Calculated properties

With PBEsol on HSE06 geometries, we obtain for the lutetium–carbon complex (Lu_Hf–C_O) in m-hafnium(IV) oxide (charge 0, spin 1/2, on the O site with 3 Hf at a mean 2.08 Å, about C1 symmetry, nucleus: Hf with 7 O at 2.04 to 2.24 Å, 3.14 Å from the atom with the most spin) (remark: the isotropic part lacks core polarization) an isotropic hyperfine coupling constant of ¹⁷⁷Hf of 27.6 MHz and a dipolar ¹⁷⁷Hf hyperfine coupling constant T (A∥ = a_iso + 2T) of 1.95 MHz.